Computed values

Q: What does r²SCAN give for MoWGe2Si2 (space group C2/m, monoclinic)?
A: The average of the 10 shortest interatomic distances from the Mo site is 2.649 Å.